* CHNH$_{2}$* → CHNH* + H* on the Al-terminated θ-CuAl$_{2}$(001) surface: harmonic transition-state theory on RPBE//rev-vdW-DF2 log10 of the forward rate coefficient in s⁻¹ at 200 °C -0.1, log10 of the forward rate coefficient in s⁻¹ at 300 °C 2.2, log10 of the forward rate coefficient in s⁻¹ at 400 °C 3.9, log10 k$_{b}$ (s⁻¹ per site, unit coverages) at 300 °C 3.5
* amorphous Ga-Zn oxide (Ga:Zn = 1:2), Zn atom (bonded to 4 O; 3.97 Å from the defect) at interstitial H (charge -1; as a hydroxyl; nearest metals Ga at 2.3 Å, Zn at 2.3 Å, Zn at 2.4 Å, Zn at 2.6 Å and Zn at 2.7 Å): DFT-r2SCAN (remark: such values missed their lab check; a learned potential made the glass; metals trap two of the electrons, and in HSE06 such forms are almost never as stable as charge +1; includes a lasting rearrangement of the glass) nuclear quadrupole coupling constant C_Q of ⁶⁷Zn 35.8 MHz, asymmetry η$_{Q}$ of the quadrupole coupling tensor 0.32